DFT results

[PBEsol+D3] Rb2CdF4(001) surface (I4/mmm, No. 139), 6.9 Å thin film: electron affinity χ = 1.43 eV
[r2SCAN meta-GGA] ZrTi5NbN7 (Cm), O substituting for N (site 1 of 7), 1 in 21: substitutional energy = -1.76 eV